DFT results

Q: What does r2SCAN give for an In atom (bonded to 5 O; 3.85 Å from the defect) at an O vacancy holding two H (charge +2; as one H on metal and a hydroxyl; the missing O was bonded to 2 In and 2 Zn; nearest metals Zn at 1.9 Å, Zn at 2.0 Å, In at 2.3 Å, In at 2.7 Å and Ga at 3.5 Å) in low-density amorphous InGaZnO₄ (5.24 g/cm³) (remark: not checked against measurements; a learned potential made the glass; without the cell's charged background, about 0.2 eV higher per unit of positive charge; with the core hole its sign may differ)?
A: The initial-state ΔBE(In 1s) vs. the In mean in the defect-free film is 0.36 eV and the initial-state In 1s core-level binding energy shift relative to the same atom in the defect-free structure is 0.14 eV.

Q: What does LAK on r2SCAN geometries give for a Ga atom (neighbours O at 1.90, 1.90, 1.94, 1.95 and 1.95 Å; nearest metal Ga at 2.89 Å; 4.53 Å from the defect) at an O vacancy (charge +1; the missing O was bonded to 1 In, 2 Ga and 1 Zn; nearest metals Ga at 1.7 Å, Zn at 2.0 Å, Ga at 2.3 Å, In at 2.4 Å and Ga at 3.5 Å) in amorphous In-Ga-Zn oxide (In:Ga:Zn = 1:4:1) (remark: a learned potential made the glass; this form is never the stable one in HSE06)?
A: The s-like net spin within the atom's PAW radius is 0.003 electrons, the p spin population ρ_p inside the atom's PAW sphere is 0.003 electrons and the d spin density integrated over the atom's PAW sphere is 0.001 electrons.

Q: What does transition-state theory on optB88-vdW//r2SCAN+rVV10 give for the reaction HfI4 → HfI3* + I* at a full inhibitor layer of pyridine (bound by pyridine → C5H4N* + ½ H2; 4.7 per nm²) on bare W(110) (1.48 nm² cell, gas at 10 Pa) (remark: not checked against measurements; from a constrained structure, not a true saddle; the inhibitors move aside, over an unknown barrier; the product can fall back, so it assumes a further step that takes 1 s; with estimated vibrations)?
A: The log10 of the net rate per site in s⁻¹ at 150 °C, for this reaction in the absence of competing ones is -17.2, the log10 of the net rate per site in s⁻¹ at 250 °C, for this reaction in the absence of competing ones is -16.6 and the log10 of the net rate per site in s⁻¹ at 350 °C, for this reaction in the absence of competing ones is -16.3.

Task: estimate the RPBE on rescaled r2SCAN geometries result for an unsupported 0.64-nm-thick nanosheet with (0001) faces, made of Ru (P6₃/mmc) (3 atomic layers, with 7.9 Cl atoms/nm² adsorbed in an ordered layer on the top face, 300 K, current along [1-100]) (remark: not checked against measurements; the adsorbed atoms are so close that they probably repel and overlap).
Answer: ballistic electrical conductance per unit width with a rigid -0.2 eV shift of the Fermi level 12.5 G₀/nm, ballistic electrical conductance per unit width with a rigid -0.1 eV shift of the Fermi level 12.2 G₀/nm, ballistic electrical conductance per unit width with a rigid +0.1 eV shift of the Fermi level 11.8 G₀/nm and ballistic electrical conductance per unit width with a rigid +0.2 eV shift of the Fermi level 11.9 G₀/nm

Q: What does vdW-DF2 give for SiH2(NHtBu)2 adsorbed on Mo(110), with half a layer of O in threefold hollows (2×1) (coverage 0.55 per nm², intact) (remark: not checked against measurements; at best metastable, as a reacted form is lower in r2SCAN+rVV10)?
A: The E_ads (negative for stable adsorption) is -1.04 eV.

Q: What does RPBE//PBE0-D3(BJ) give for the gas-phase reaction WO2I2 → WO2I + I (remark: not checked against measurements)?
A: The molar enthalpy of reaction at 298 K is 288.0 kJ/mol.

Q: What does transition-state theory on HSE06-D3(BJ)//r2SCAN+rVV10 with a ωB97M-V cluster correction give for the etch step (*O)3Si(OH) + HF(g) + HF(g) → (*O)2SiF(OH) + *OH + HF(g) (HF breaking the Si-O back bond, with a second HF as the proton's relay) on amorphous SiO₂ with 1.4 × 10¹⁴ free OH groups/cm² (at the Si that starts bonded to O at 1.62, O at 1.64, O at 1.64 and O at 1.66 Å, whose 1.66 Å bond breaks, 1.45 nm² cell) (remark: r2SCAN+rVV10 missed its lab check on barriers; a higher saddle may lie on the way; one patch of a glass that a learned potential made; one site of one small amorphous model; other bonds change too; the surface is metastable, as it has a lower form)?
A: The log10 of the rate constant in s⁻¹ for reaction from the adsorbed state at 25 °C is -12.1, the log10 of the rate constant in s⁻¹ for reaction from the adsorbed state at 250 °C is -1.9 and the log10 of the rate constant in s⁻¹ for reaction from the adsorbed state at 600 °C is 3.4.

Task: estimate the r2SCAN+rVV10 result for the etch step (*Si)2(*SiH)SiH + HCl(g) → (*Si)2SiHCl + *SiH2 (HCl breaking the Si-Si dimer bond; biaxially strained by -2%) on Si(100)-2×1 with the dangling bond of every dimer atom saturated by one H (1.14 nm² cell) (remark: its k-points omit Γ, so the gap may be too wide).
Answer: E_HOMO − E_vac of the slab before reaction -5.05 eV and position of the slab's lowest empty level prior to reaction, with the vacuum level set to zero -3.39 eV

Q: What does r2SCAN+rVV10 give for the reaction N-AlMe2* + NH3 + NH3 → N-AlMe(NH2)* + CH4 + NH3 (co-reactant's ligand exchange; following N-H* + AlMe3 → N-AlMe2* + CH4; the grafted Al is bonded to one N and one NH2 of the surface) on AlN(101̄0) with Al-NH₂ and N-H surface groups, one on each top Al and N atom (0.93 nm² cell) (remark: not checked against measurements)?
A: The pre-reaction co-adsorption energy of both molecules, negative for binding is -0.80 eV, the energy change on going from the separated reactants to the separated products is -0.62 eV, the overall reaction energy at the best site found, separated reactants to separated products is -1.16 eV, the pre-desorption reaction energy, from separated reactants to adsorbed products is -1.35 eV and the total desorption energy for the two gaseous byproducts is 0.73 eV.

Q: What does CCSD(T)//ωB97X-D3(BJ) give for the gas-phase ion-pair formation e⁻ + PClBr2 → PBr2⁺ + Cl⁻ + e⁻ (remark: not checked against measurements)?
A: The E_th (thermochemical, 0 K) is 8.04 eV.

Q: What does r2SCAN give for SiC (P63mc) (4H polytype, in uniaxial strain normal to (10-10), lateral lattice held)?
A: The small-strain longitudinal modulus is 528 GPa.

Q: What does RPBE//rev-vdW-DF2 give for the dissociation step Mo(NH₃)F₅(ad) → MoF₅(ad) + NH₃(ad) on β-Mo₂N(001) with mixed Mo/N termination (remark: this method puts whole depositions too far uphill; the program warned about an electronic state)?
A: The surface reaction energy ΔE, each adsorbate in its own cell is -1.64 eV.

Task: estimate the r2SCAN+rVV10 result for Sr_Hf at the 180° domain wall on (010) in polar orthorhombic HfO₂ (space group Pca2_1) (with the tetragonal pattern reversed and the polar layers in register, which is locally Pbca, charge -2, defect at (0, 0, 0) of the non-polar parent's cell, one defect per 106 Å² of wall) (remark: not checked against measurements; uncorrected for its images' field, which can attract the wall).
Answer: defect binding energy at the domain wall, where positive values favour binding 0.109 eV and unsigned energy difference of the defect between the two domains 0.000 eV

Task: estimate the r2SCAN+rVV10 result for initially bare TiN(100), after adsorbing 5.6 Br per nm² (0.71 nm² cell).
Answer: Φ 5.79 eV and Φ(modified) − Φ(unmodified) 2.99 eV

Q: What does HSE06-D3(BJ)//r2SCAN+rVV10 give for the reaction O-H* + Ru(tmm)(CO)3 → O-Ru(CO)3(tmm·H)* (Ru(tmm)(CO)3 = tricarbonyl(trimethylenemethane)ruthenium) at a full inhibitor layer of butanal (bound by butanal + H* → C4H9O*; 3.0 per nm²) on hydroxylated m-ZrO₂(1̄11) surface (4.5 bridging OH/nm²) (1.33 nm² cell) (remark: not checked against measurements)?
A: The energy of the adsorbed products relative to the separated reactants is 0.99 eV.

Q: What does RPBE//rev-vdW-DF2 give for the dissociation of adsorbed RuCl₂(CO) into adsorbed RuCl(CO) and adsorbed Cl on the Ru/Si-terminated (110) surface of CsCl-type RuSi (remark: the saddle has no imaginary mode on a rigid slab)?
A: The energy barrier for the surface reaction from the adsorbed initial state is 0.28 eV.

Q: What does r2SCAN+rVV10 give for RuO₄ precursor or reactant on a fluorinated α-Al₂O₃(0001) surface with 15.3 bridging fluorine atoms per nm² (coverage 0.73 per nm², intact)?
A: The surface deformation energy is 0.00 eV, the E(adsorbate in adsorbed geometry) − E(relaxed free adsorbate) is 0.00 eV, the interaction energy of the deformed adsorbate and surface is -0.32 eV, the E_ads,nl (nonlocal dispersion part of the adsorption energy) is -0.21 eV, the zero-point vibrational energy difference upon adsorption is 0.02 eV and the ω_max of the adsorbate (harmonic) is 987 cm⁻¹.

Q: What does ωB97M-V//ωB97X-D3(BJ) give for the pre-reaction complex for the gas-phase reaction MoO₂Cl₂ + C₆H₅OH → MoO(OC₆H₅)(OH)Cl₂ (singlet; second reactant: a molecular model of a phenolic hydroxyl; surface modeled: an oxidised carbon mask, or a resist) (remark: not checked against measurements)?
A: The relative enthalpy ΔH at 298 K (isolated reactants taken as zero) is -32.0 kJ/mol.

Q: What does r2SCAN+rVV10 give for pseudomorphic Ti on Pt(111) (remark: this method missed its lab check on wetting; the slab's magnetism may be an artefact)?
A: The incremental formation energy per atom of layer 1 vs. unstrained bulk metal (negative values indicate wetting) is -0.71 eV, the formation energy per atom of monolayer 2 relative to the unstrained bulk metal is -0.13 eV, the formation energy per atom of monolayer 3 relative to the unstrained bulk metal is 0.18 eV, the surface energy change Δγ at 1 ML, with the film metal referenced to its bulk is -1.70 J/m2, the mean adatom binding energy in the first ML, gas-phase atom reference (positive = bound) is 5.58 eV and the overlayer-to-subsurface energy difference per atom, E_sub − E_surf, for the first ML capped by one substrate layer is -1.48 eV.

Task: estimate the scalar-relativistic r2SCAN result for the iron–yttrium neutral-atom pair in isolation (lowest electronic state found, positive if the Y end is positive).
Answer: dipole moment μ at an interatomic distance of 0.6 Å -0.16 D, dipole moment μ at an interatomic distance of 0.7 Å 0.22 D, dipole moment μ at an interatomic distance of 0.8 Å -0.03 D, dipole moment μ at an interatomic distance of 0.9 Å 1.14 D, dipole moment μ at an interatomic distance of 1 Å 2.09 D and dipole moment μ at an interatomic distance of 1.1 Å 2.71 D

Task: estimate the r2SCAN result for a Ru atom (bonded to 1 F at 2.42 Å and 9 Ru at 2.57 to 2.77 Å; bonded to the added F; in the electrode's outer plane) at F on O's site (2.4 Å into the amorphous SiO2 from the electrode's outer plane) in a stack of amorphous SiO₂ film with Ru(0001) top and bottom electrodes and 1.1 × 10¹⁴ cm⁻² of extra oxygen (remark: one small model of the interface).
Answer: Bader partial charge q of ruthenium (ground state) 0.07 e

Q: What does PBE0-D3(BJ)/SMD//B3LYP-D4 give for the aqueous cleavage of the Si-O bond of Si(OH)-O at a bridgehead of the cage Si(OSiH2O)3SiH (a cluster model of SiO2) by HF with H3O⁺ (3 further explicit waters, etchant at 1 mol/L, its parts already together, an alternative to the lowest path found, associative path) (remark: this method missed its lab check)?
A: The Gibbs free energy of activation ΔG‡ at 25 °C for the greatest climb from the reactants or any previously reached minimum is 82.9 kJ/mol.

Q: What does r2SCAN give for Co substituting for Hf in monoclinic HfO₂ (P2₁/c) (net spin 3 μB at charge +2 and 2 μB at charge +1, in a metastable form at charge +1) (remark: the same atoms are lower as another defect; the spin is unsure; one charge would lose its carrier to a band; from an extrapolated curve; such values missed their lab check)?
A: The lattice relaxation energy in charge state +2, starting from the relaxed structure of charge state +1 is 0.54 eV and the dimensionless Huang–Rhys coupling constant S for the defect relaxing in charge state +2 from its charge +1 geometry is 15.

Task: estimate the r2SCAN-D4//ωB97X-D3(BJ) result for the gas-phase electron-impact dissociative ionization e + SiCl₂(NH₃) → SiCl(NH₃)⁺ + Cl + 2e (remark: not checked against measurements).
Answer: E_th (thermochemical, 0 K) 10.72 eV